Calculated properties

Formula	Space group	System	Theory	Remark	Result
trigonal copper gallium disulfide (CuGaS2)	No. 156	+2% equibiaxial strain in (0001)	PBEsol	doubtful	mean distance to the nearest neighbour 2.265 Å; shortest distance from S to its first shell of neighbours 2.235 Å
trigonal ordered Al0.5In0.5N	No. 156	with the lattice vectors of AlGaN2	PBEsol	-	mean distance to the nearest neighbour 1.851 Å; mean distance from the In site to its 4 nearest neighbours 2.008 Å
Te4 Ti1 W1	-	nanosheet	r2SCAN	-	mean distance to the nearest neighbour 2.741 Å; height between the outermost atoms 4.039 Å; lattice constant a 3.471 Å; lattice constant b 6.609 Å; mean distance from the Ti site to its 8 nearest neighbours 2.866 Å
trigonal Ge2 Sc2 Te5	No. 164	-2.25% biaxial strain parallel to (0001), zero out-of-plane strain	rev-vdW-DF2	-	mean distance to the nearest neighbour 2.885 Å; shortest distance from Sc to its first shell of neighbours 2.821 Å; longest distance from Sc to its first shell of neighbours 3.028 Å
orthorhombic ordered Cd0.5Hg0.5S	No. 25	-3% biaxial strain parallel to (100), zero out-of-plane strain	PBE	-	mean distance to the nearest neighbour 2.528 Å; shortest distance from Cd to its first shell of neighbours 2.520 Å; longest distance from Cd to its first shell of neighbours 2.523 Å
hexagonal ordered InSe0.5S0.5	No. 187	+3% biaxial strain parallel to (0001), zero out-of-plane strain	PBE+D3(BJ)	-	mean distance to the nearest neighbour 2.624 Å; shortest distance from In to its first shell of neighbours 2.581 Å; longest distance from In to its first shell of neighbours 2.811 Å
monoclinic ordered Mg0.4Zn0.6Se	No. 8	with the lattice vectors of Mg2Zn3S5	PBE	-	mean distance to the nearest neighbour 2.385 Å; mean distance from the Se site to its 4 nearest neighbours 2.403 Å
trigonal Cr2 Mn1 Sb3	No. 164	+1% biaxial strain parallel to (0001), zero out-of-plane strain	PBEsol	-	mean distance to the nearest neighbour 2.700 Å; shortest distance from Sb to its first shell of neighbours 2.690 Å; longest distance from Sb to its first shell of neighbours 2.720 Å
RuNiAl2	P4/mmm	+1.6% uniaxial strain along [001], other dimensions held	PBE	-	mean distance to the nearest neighbour 2.572 Å; shortest distance from Ru to its first shell of neighbours 2.571 Å; longest distance from Ru to its first shell of neighbours 3.003 Å
monoclinic ordered Hg3SnSe3.5Te0.5	No. 6	with the lattice vectors of Pb6Sn2Se7Te	PBEsol	-	mean distance to the nearest neighbour 2.676 Å; mean distance from the Hg site to its 6 nearest neighbours 3.088 Å
monoclinic Fe1 K1 Se2	No. 15	+3% biaxial strain parallel to (001), zero out-of-plane strain	PBE	not the ground state	mean distance to the nearest neighbour 2.625 Å; shortest distance from K to its first shell of neighbours 3.484 Å; longest distance from K to its first shell of neighbours 3.676 Å
trigonal O9 Sr3 Ti2 Zr1	No. 164	under +2.25% shear between [11-20] and [0001]	PBEsol	-	mean distance to the nearest neighbour 2.109 Å; shortest distance from Zr to its first shell of neighbours 2.038 Å; longest distance from Zr to its first shell of neighbours 2.068 Å
orthorhombic ordered Ta0.25Nb0.75P	No. 25	+2.4% biaxial strain parallel to (010), zero out-of-plane strain	r2SCAN	-	mean distance to the nearest neighbour 2.573 Å; shortest distance from Ta to its first shell of neighbours 2.562 Å; longest distance from Ta to its first shell of neighbours 2.576 Å
orthorhombic ordered NiGe0.25Si0.75	No. 38	+1.5% biaxial strain parallel to (001), zero out-of-plane strain	r2SCAN	-	mean distance to the nearest neighbour 2.328 Å; shortest distance from Ni to its first shell of neighbours 2.317 Å; longest distance from Ni to its first shell of neighbours 3.011 Å
monoclinic O8 P1 Ta1 Y2	No. 8	with the lattice vectors of La2TaPO8	PBE	-	mean distance to the nearest neighbour 1.896 Å; mean distance from the Y site to its first shell of neighbours 2.446 Å
tetragonal Co3 Fe2 Pt3	No. 115	with the lattice vectors of Fe2Co3Ni3	PBEsol	-	mean distance to the nearest neighbour 2.428 Å; mean distance from the Pt site to its 12 nearest neighbours 2.483 Å
monoclinic ordered Hf0.5Zr0.5Se2	No. 12	under +4.5% shear between [010] and [001]	PBE+D3(BJ)	-	mean distance to the nearest neighbour 2.659 Å; shortest distance from Zr to its first shell of neighbours 2.667 Å; longest distance from Zr to its first shell of neighbours 2.704 Å
PtAgCu2	C2/m	on the lattice of PtNiCu2	PBEsol	-	mean distance to the nearest neighbour 2.550 Å; mean distance from the Ag site to its 12 nearest neighbours 2.583 Å
trigonal Bi1 Fe1 Mo1 P1	No. 156	under +1.12% shear between [0001] and [1-100]	PBEsol	-	mean distance to the nearest neighbour 2.409 Å; shortest distance from Mo to its first shell of neighbours 2.428 Å; longest distance from Mo to its first shell of neighbours 2.922 Å
monoclinic La2 Mn1 O6 Sn1	No. 12	uniaxial ε_[100] = +2%, ε_⊥ = 0	PBEsol	-	mean distance to the nearest neighbour 2.139 Å; shortest distance from Sn to its first shell of neighbours 2.079 Å; longest distance from Sn to its first shell of neighbours 2.091 Å
trigonal C2 Si1	No. 156	-3.6% biaxial strain parallel to (0001), zero out-of-plane strain	PBE	-	mean distance to the nearest neighbour 1.690 Å; shortest distance from Si to its first shell of neighbours 1.783 Å; longest distance from Si to its first shell of neighbours 1.882 Å
monoclinic Se4 V3	No. 12	+2% biaxial strain parallel to (001), zero out-of-plane strain	PBEsol	-	mean distance to the nearest neighbour 2.480 Å; shortest distance from V to its first shell of neighbours 2.424 Å; longest distance from V to its first shell of neighbours 2.816 Å
Al1 As2 Br2 Nb1	-	nanosheet, both in-plane lattice constants changed by -1.6%	PBEsol	-	mean distance to the nearest neighbour 2.513 Å; height between the outermost atoms 3.381 Å; shortest distance from Br to its first shell of neighbours 2.598 Å; longest distance from Br to its first shell of neighbours 2.741 Å
vanadium(IV) oxide(B)	-	under +4.5% shear between [010] and [100]	PBE	-	mean distance to the nearest neighbour 1.815 Å; shortest distance from O to its first shell of neighbours 1.700 Å; longest distance from O to its first shell of neighbours 2.109 Å